Compound  System  Method  Remark  Result
hydroxylated monoclinic HfO2(001), with 7.6 bridging OH per nm²  reaction O-Hf(C5H5)(NMe2)2* + H2O → O-Hf(C5H5)(NMe2)(OH)* + HNMe2 (co-reactant's ligand exchange; following O-H* + HfCp(NMe2)3 → O-Hf(C5H5)(NMe2)2* + HNMe2; the grafted Hf is bonded to two O and one OH of the surface), 1.06 nm² cell  transition-state theory on r2SCAN+rVV10  this method missed its lab check on barriers; a higher saddle may lie on the way; the barrier may be largely the molecule's release from another site  log10 of the rate of crossing the barrier in s⁻¹ (from the gas at 1 Torr, per free site, 200 °C) 2.1; log10 of the rate of crossing the barrier in s⁻¹ (from the gas at 1 Torr, per free site, 300 °C) 2.1; log10 of the rate of crossing the barrier in s⁻¹ (from the gas at 1 Torr, per free site, 400 °C) 2.0; log10 of the rate constant of crossing the barrier in s⁻¹ (from the adsorbed state, 100 °C) 1.0; log10 of the rate constant of crossing the barrier in s⁻¹ (from the adsorbed state, 200 °C) 3.5; log10 of the rate constant of crossing the barrier in s⁻¹ (from the adsorbed state, 300 °C) 5.1
α-quartz SiO2(0001) with a geminal silanol density of 9.7 × 10^14 OH/cm²  etch step (*O)SiF3 + HCl(g) → *OH + SiClF3(g) (HCl breaking the last Si-O back bond; once the site has reacted with 1 HF), in-plane supercell area: 1.44 nm2  transition-state theory on ωB97M-V//r2SCAN+rVV10  r2SCAN+rVV10 missed its lab check on barriers  log10 of the rate of crossing the barrier in s⁻¹ (from the gas at 1 Torr, per free site, 25 °C) -22.8; log10 of the rate of crossing the barrier in s⁻¹ (from the gas at 1 Torr, per free site, 250 °C) -12.1; log10 of the rate of crossing the barrier in s⁻¹ (from the gas at 1 Torr, per free site, 600 °C) -6.4; log10 of the rate constant of crossing the barrier in s⁻¹ (from the adsorbed state, 25 °C) -15.4; log10 of the rate constant of crossing the barrier in s⁻¹ (from the adsorbed state, 250 °C) -3.6
otherwise hydrogen-terminated Ge(001) 2x1 surface  reaction SnH4(g) → SnH3* + H* (dissociative adsorption) at the two atoms of one dimer (bare Ge and bare Ge), 2.56 nm² simulation cell  transition-state theory on r2SCAN+rVV10  this method missed its lab check on barriers  log10 of the rate of crossing the barrier in s⁻¹ (from the gas at 1 Torr, per free site, 400 °C) 4.6; log10 of the rate of crossing the barrier in s⁻¹ (from the gas at 1 Torr, per free site, 500 °C) 4.3; log10 of the rate constant of crossing the barrier in s⁻¹ (from the adsorbed state, 300 °C) 10.8; log10 of the rate constant of crossing the barrier in s⁻¹ (from the adsorbed state, 400 °C) 11.0; log10 of the rate constant of crossing the barrier in s⁻¹ (from the adsorbed state, 500 °C) 11.2
amorphous InGaZnO4 with 6.9×10¹⁴ OH/cm²  reaction O-SiH2I* + H2O → O-SiH2(OH)* + HI (co-reactant's ligand exchange; following O-H* + SiH2I2 → O-SiH2I* + HI; the grafted Si is bonded to one O of the surface), 1.16 nm² simulation cell  transition-state theory on r2SCAN+rVV10  this method missed its lab check on barriers; a higher saddle may lie on the way; a lower path may exist; one patch of a glass that a learned potential made; the products lie above the transition state  log10 of the rate of crossing the barrier in s⁻¹ (from the gas at 1 Torr, per free site, 200 °C) 1.4; log10 of the rate of crossing the barrier in s⁻¹ (from the gas at 1 Torr, per free site, 300 °C) 1.3; log10 of the rate of crossing the barrier in s⁻¹ (from the gas at 1 Torr, per free site, 400 °C) 1.2; log10 of the rate constant of crossing the barrier in s⁻¹ (from an intermediate, 100 °C) 0.7; log10 of the rate constant of crossing the barrier in s⁻¹ (from an intermediate, 200 °C) 3.4; log10 of the rate constant of crossing the barrier in s⁻¹ (from an intermediate, 300 °C) 5.1
4H-SiC(0001), with one H on each top Si atom  reaction Si-H* + Si2Cl6 → Si-Si(SiCl3)Cl2* + HCl (ligand exchange on a hydrogen-ended surface; SiCl3 = trichlorosilyl), computational cell spanning 0.98 nm^2  transition-state theory on rev-vdW-DF2//r2SCAN+rVV10  not checked against measurements; on the hexagonally stacked one of this polytype's two terraces  log10 of the rate of crossing the barrier in s⁻¹ (from the gas at 1 Torr, per free site, 100 °C) -37.3; log10 of the rate of crossing the barrier in s⁻¹ (from the gas at 1 Torr, per free site, 200 °C) -29.2; log10 of the rate of crossing the barrier in s⁻¹ (from the gas at 1 Torr, per free site, 300 °C) -23.9; log10 of the rate of crossing the barrier in s⁻¹ (from the gas at 1 Torr, per free site, 400 °C) -20.2; log10 of the rate constant of crossing the barrier in s⁻¹ (from the adsorbed state, 100 °C) -29.5; log10 of the rate constant of crossing the barrier in s⁻¹ (from the adsorbed state, 200 °C) -20.6
otherwise hydrogen-terminated Si(001) 2x1 surface with rebonded SB-type steps  reaction Ge2H6(g) → GeH3* + GeH3* (dissociative adsorption) at the two atoms of the upper terrace's last dimer (bare Si and bare Si), 4.73 nm² simulation cell  transition-state theory on r2SCAN+rVV10  this method missed its lab check on barriers  log10 of the rate of crossing the barrier in s⁻¹ (from the gas at 1 Torr, per free site, 400 °C) 0.2; log10 of the rate of crossing the barrier in s⁻¹ (from the gas at 1 Torr, per free site, 600 °C) 0.5; log10 of the rate of crossing the barrier in s⁻¹ (from the gas at 1 Torr, per free site, 800 °C) 0.8; log10 of the rate of crossing the barrier in s⁻¹ (from the gas at 1 Torr, per free site, 1000 °C) 1.0; log10 of the rate constant of crossing the barrier in s⁻¹ (from the adsorbed state, 400 °C) 9.0; log10 of the rate constant of crossing the barrier in s⁻¹ (from the adsorbed state, 600 °C) 9.7
β-Si3N4(0001) with 6.0 NH2 and 6.0 NH per nm²  reaction N-Hf(NH2)2(NEtMe)* + NH3 → N-Hf(NH2)3* + HNEtMe (co-reactant's ligand exchange; following N-H* + Hf(NEtMe)4 → N-Hf(NEtMe)3* + HNEtMe and then N-Hf(NEtMe)3* + NH3 → N-Hf(NH2)(NEtMe)2* + HNEtMe and then N-Hf(NH2)(NEtMe)2* + NH3 → N-Hf(NH2)2(NEtMe)* + HNEtMe; the grafted Hf is bonded to one NH and one NH2 of the surface), 1.50 nm² cell  transition-state theory on HSE06-D3(BJ)//r2SCAN+rVV10  r2SCAN+rVV10 missed its lab check on barriers  log10 of the rate of crossing the barrier in s⁻¹ (from the gas at 1 Torr, per free site, 100 °C) -0.3; log10 of the rate of crossing the barrier in s⁻¹ (from the gas at 1 Torr, per free site, 200 °C) 0.2; log10 of the rate of crossing the barrier in s⁻¹ (from the gas at 1 Torr, per free site, 300 °C) 0.6; log10 of the rate of crossing the barrier in s⁻¹ (from the gas at 1 Torr, per free site, 400 °C) 0.9; log10 of the rate constant of crossing the barrier in s⁻¹ (from the adsorbed state, 100 °C) 3.0; log10 of the rate constant of crossing the barrier in s⁻¹ (from the adsorbed state, 200 °C) 5.0
clean Ge(001)-2×1  reaction SiH2Cl2(g) → SiHCl2* + H* (dissociative adsorption; SiHCl2 goes to the P atom and H to the Ge atom) at the two atoms of one dimer (bare Ge and bare P), 2.56 nm² cell  transition-state theory on rev-vdW-DF2//r2SCAN+rVV10  r2SCAN+rVV10 missed its lab check on barriers  log10 of the rate of crossing the barrier in s⁻¹ (from the gas at 1 Torr, per free site, 300 °C) 0.4; log10 of the rate of crossing the barrier in s⁻¹ (from the gas at 1 Torr, per free site, 400 °C) 0.4; log10 of the rate of crossing the barrier in s⁻¹ (from the gas at 1 Torr, per free site, 500 °C) 0.5; log10 of the rate constant of crossing the barrier in s⁻¹ (from the adsorbed state, 300 °C) 7.9; log10 of the rate constant of crossing the barrier in s⁻¹ (from the adsorbed state, 400 °C) 8.4; log10 of the rate constant of crossing the barrier in s⁻¹ (from the adsorbed state, 500 °C) 8.8
(10-10) face of GaN with one F adsorbed on each topmost Ga site and one H on each topmost N site  etch step *NH + HF(g) → F (on 1 Ga) + *NH-H (HF splitting its H-F bond), lateral cell size: 0.99 nm²  transition-state theory on r2SCAN+rVV10  not checked against measurements  log10 of the rate of crossing the barrier in s⁻¹ (from the gas at 1 Torr, per free site, 25 °C) -14.9; log10 of the rate of crossing the barrier in s⁻¹ (from the gas at 1 Torr, per free site, 250 °C) -7.5; log10 of the rate of crossing the barrier in s⁻¹ (from the gas at 1 Torr, per free site, 600 °C) -3.5; log10 of the rate constant of crossing the barrier in s⁻¹ (from the adsorbed state, 25 °C) -14.6; log10 of the rate constant of crossing the barrier in s⁻¹ (from the adsorbed state, 250 °C) -3.1; log10 of the rate constant of crossing the barrier in s⁻¹ (from the adsorbed state, 600 °C) 3.0
H-covered, 2×2-reconstructed InP(001) surface  reaction GaCH3(g) + H* → GaH(CH3)* (insertion in a surface bond) at a surface P atom, 1.39 nm² periodic cell with one H atom on every dimer  transition-state theory on RPBE//r2SCAN+rVV10  not checked against measurements  log10 of the rate of crossing the barrier in s⁻¹ (from the gas at 1 Torr, per free site, 400 °C) -0.5; log10 of the rate of crossing the barrier in s⁻¹ (from the gas at 1 Torr, per free site, 550 °C) 0.0; log10 of the rate of crossing the barrier in s⁻¹ (from the gas at 1 Torr, per free site, 700 °C) 0.5
(111) surface of diamond covered with hydrogen except at the reaction site  reaction C2H4(g) → C2H4* (addition to dangling bonds; one C atom bonds to the bare site) at a bare C atom, H on an adjacent C, 0.88 nm² surface cell  transition-state theory on rev-vdW-DF2//r2SCAN+rVV10  r2SCAN+rVV10 missed its lab check on barriers; a barrierless path may exist  log10 of the rate of crossing the barrier in s⁻¹ (from the gas at 1 Torr, per free site, 700 °C) 1.7; log10 of the rate of crossing the barrier in s⁻¹ (from the gas at 1 Torr, per free site, 900 °C) 1.9; log10 of the rate of crossing the barrier in s⁻¹ (from the gas at 1 Torr, per free site, 1100 °C) 2.1
clean Si(001)-2x1, one Ga in the nearest non-bonded like site of the top layer  reaction SiH4(g) → SiH3* + H* (dissociative adsorption) at the two atoms of one dimer (bare Si and bare Si), 2.36 nm² simulation cell  transition-state theory on rev-vdW-DF2//r2SCAN+rVV10  r2SCAN+rVV10 missed its lab check on barriers  log10 of the rate of crossing the barrier in s⁻¹ (from the gas at 1 Torr, per free site, 400 °C) 2.3; log10 of the rate of crossing the barrier in s⁻¹ (from the gas at 1 Torr, per free site, 600 °C) 2.4; log10 of the rate of crossing the barrier in s⁻¹ (from the gas at 1 Torr, per free site, 800 °C) 2.6; log10 of the rate of crossing the barrier in s⁻¹ (from the gas at 1 Torr, per free site, 1000 °C) 2.7; log10 of the rate constant of crossing the barrier in s⁻¹ (from the adsorbed state, 400 °C) 9.2; log10 of the rate constant of crossing the barrier in s⁻¹ (from the adsorbed state, 600 °C) 9.9
otherwise H-covered Si(001)-2×1, with one Sb atom just under the site  reaction Ge2H6(g) → GeH3* + GeH3* (dissociative adsorption) at the two atoms of one dimer (bare Si and bare Si), 2.36 nm² cell  transition-state theory on rev-vdW-DF2//r2SCAN+rVV10  r2SCAN+rVV10 missed its lab check on barriers  log10 of the rate of crossing the barrier in s⁻¹ (from the gas at 1 Torr, per free site, 400 °C) 0.6; log10 of the rate of crossing the barrier in s⁻¹ (from the gas at 1 Torr, per free site, 600 °C) 1.0; log10 of the rate of crossing the barrier in s⁻¹ (from the gas at 1 Torr, per free site, 800 °C) 1.3; log10 of the rate of crossing the barrier in s⁻¹ (from the gas at 1 Torr, per free site, 1000 °C) 1.6; log10 of the rate constant of crossing the barrier in s⁻¹ (from the adsorbed state, 400 °C) 8.7; log10 of the rate constant of crossing the barrier in s⁻¹ (from the adsorbed state, 600 °C) 9.6
hydrogen-terminated Si(001)-2×1 surface  reaction SiH3CH3(g) + H* → SiH2CH3* + H2(g) (exchange with a surface group; the two bonds swap partners) at a surface Ge atom next to Si, computational cell spanning 2.36 nm^2  transition-state theory on RPBE//r2SCAN+rVV10  not checked against measurements  log10 of the rate of crossing the barrier in s⁻¹ (from the gas at 1 Torr, per free site, 400 °C) -13.3; log10 of the rate of crossing the barrier in s⁻¹ (from the gas at 1 Torr, per free site, 600 °C) -9.4; log10 of the rate of crossing the barrier in s⁻¹ (from the gas at 1 Torr, per free site, 800 °C) -6.9; log10 of the rate of crossing the barrier in s⁻¹ (from the gas at 1 Torr, per free site, 1000 °C) -5.1
clean Si(001)-(2×1) with a single subsurface Sn dopant atom just under the site  reaction SiH3CH3(g) → SiH2CH3* + H* (dissociative adsorption) at the two atoms of one dimer (bare Si and bare Si), 2.36 nm² simulation cell  transition-state theory on r2SCAN+rVV10  this method missed its lab check on barriers  log10 of the rate of crossing the barrier in s⁻¹ (from the gas at 1 Torr, per free site, 400 °C) 3.7; log10 of the rate of crossing the barrier in s⁻¹ (from the gas at 1 Torr, per free site, 600 °C) 3.3; log10 of the rate of crossing the barrier in s⁻¹ (from the gas at 1 Torr, per free site, 800 °C) 3.1; log10 of the rate of crossing the barrier in s⁻¹ (from the gas at 1 Torr, per free site, 1000 °C) 3.0; log10 of the rate constant of crossing the barrier in s⁻¹ (from the adsorbed state, 400 °C) 10.2; log10 of the rate constant of crossing the barrier in s⁻¹ (from the adsorbed state, 600 °C) 10.7
bare Ge(001)-2×1 surface  reaction GeH4(g) → GeH3* + H* (dissociative adsorption; GeH3 goes to the Ge atom and H to the Ga atom) at the two atoms of one dimer (bare Ge and bare Ga), 2.56 nm² simulation cell  transition-state theory on r2SCAN+rVV10  this method missed its lab check on barriers; a lower path may exist  log10 of the rate of crossing the barrier in s⁻¹ (from the gas at 1 Torr, per free site, 300 °C) -1.0; log10 of the rate of crossing the barrier in s⁻¹ (from the gas at 1 Torr, per free site, 400 °C) -0.3; log10 of the rate of crossing the barrier in s⁻¹ (from the gas at 1 Torr, per free site, 500 °C) 0.2; log10 of the rate constant of crossing the barrier in s⁻¹ (from the adsorbed state, 300 °C) 5.1; log10 of the rate constant of crossing the barrier in s⁻¹ (from the adsorbed state, 400 °C) 6.1; log10 of the rate constant of crossing the barrier in s⁻¹ (from the adsorbed state, 500 °C) 6.9
hydroxylated monoclinic ZrO2(-111), with 4.5 bridging OH per nm²  reaction (O)2Zr(C5H5)(NMe2)* + H2O → (O)2Zr(C5H5)(OH)* + HNMe2 (co-reactant's ligand exchange; following O-H* + ZrCp(NMe2)3 → O-Zr(C5H5)(NMe2)2* + HNMe2 and then O-H* + O-Zr(C5H5)(NMe2)2* → (O)2Zr(C5H5)(NMe2)* + HNMe2; the grafted Zr is bonded to three O of the surface), 1.33 nm² cell  transition-state theory on rev-vdW-DF2//r2SCAN+rVV10  r2SCAN+rVV10 missed its lab check on barriers  log10 of the rate of crossing the barrier in s⁻¹ (from the gas at 1 Torr, per free site, 200 °C) 4.2; log10 of the rate of crossing the barrier in s⁻¹ (from the gas at 1 Torr, per free site, 300 °C) 3.9; log10 of the rate of crossing the barrier in s⁻¹ (from the gas at 1 Torr, per free site, 400 °C) 3.7; log10 of the rate constant of crossing the barrier in s⁻¹ (from the adsorbed state, 100 °C) 2.8; log10 of the rate constant of crossing the barrier in s⁻¹ (from the adsorbed state, 200 °C) 5.1; log10 of the rate constant of crossing the barrier in s⁻¹ (from the adsorbed state, 300 °C) 6.5
hydroxylated MgO(111), with 13.1 bridging OH per nm²  etch step *Mg + *OH + HCl(g) → *Mg-Cl + H2O(g) (HCl turning OH into H2O), 0.91 nm² cell  transition-state theory on HSE06-D3(BJ)//r2SCAN+rVV10  not checked against measurements; a barrierless path may exist; a higher saddle may lie on the way; the saddle covers only a later part of the step; the saddle may be that of another motion  log10 of the rate of crossing the barrier in s⁻¹ (from the gas at 1 Torr, per free site, 600 °C) 4.7; log10 of the rate constant of crossing the barrier in s⁻¹ (from the start of the path, 25 °C) -1.8; log10 of the rate constant of crossing the barrier in s⁻¹ (from the start of the path, 250 °C) 4.8; log10 of the rate constant of crossing the barrier in s⁻¹ (from the start of the path, 600 °C) 8.3
clean (0001)-oriented α-Al2O3 slab  etch step *Al + *OH + HCl(g) → *Al-Cl + H2O(g) (HCl turning OH into H2O; once the site has reacted with 1 HCl), in-plane supercell area: 1.37 nm2  transition-state theory on HSE06-D3(BJ)//r2SCAN+rVV10  not checked against measurements; a barrierless path may exist; the barrier may be largely the molecule's release from another site; the products lie above the transition state  log10 of the rate of crossing the barrier in s⁻¹ (from the gas at 1 Torr, per free site, 250 °C) 4.4; log10 of the rate of crossing the barrier in s⁻¹ (from the gas at 1 Torr, per free site, 600 °C) 3.5; log10 of the rate constant of crossing the barrier in s⁻¹ (from the adsorbed state, 25 °C) 1.2; log10 of the rate constant of crossing the barrier in s⁻¹ (from the adsorbed state, 250 °C) 6.0; log10 of the rate constant of crossing the barrier in s⁻¹ (from the adsorbed state, 600 °C) 8.5
AlN(10-10) with Al-NH2 and N-H surface groups, one on each top Al and N atom  reaction N-AlMe2* + NH3 → N-AlMe(NH2)* + CH4 (co-reactant's ligand exchange; following N-H* + AlMe3 → N-AlMe2* + CH4; the grafted Al is bonded to one N and one NH2 of the surface), 0.93 nm² simulation cell  transition-state theory on r2SCAN+rVV10  this method missed its lab check on barriers; a higher saddle may lie on the way  log10 of the rate of crossing the barrier in s⁻¹ (from the gas at 1 Torr, per free site, 100 °C) -12.5; log10 of the rate of crossing the barrier in s⁻¹ (from the gas at 1 Torr, per free site, 200 °C) -9.2; log10 of the rate of crossing the barrier in s⁻¹ (from the gas at 1 Torr, per free site, 300 °C) -7.0; log10 of the rate of crossing the barrier in s⁻¹ (from the gas at 1 Torr, per free site, 400 °C) -5.5; log10 of the rate constant of crossing the barrier in s⁻¹ (from the adsorbed state, 100 °C) -7.1; log10 of the rate constant of crossing the barrier in s⁻¹ (from the adsorbed state, 200 °C) -2.9